Formula, Symmetry, Case, Theory, Remark, Fermi contact term of the ¹¹⁹Sn hyperfine interaction [MHz], A_dip(¹¹⁹Sn) (A∥ = A_iso + 2A_dip) [MHz]
rutile tin(IV) oxide, #136, "defect pair of gallium substituting for tin and niobium substituting for tin (GaSn–NbSn), charge +1, spin 1/2, about Cs symmetry, nucleus: Sn with 6 O at 2.06 to 2.07 Å, 4.67 Å from the atom with the most spin", r²SCAN on HSE06 geometries, the isotropic part lacks core polarization, 20.7, 0.46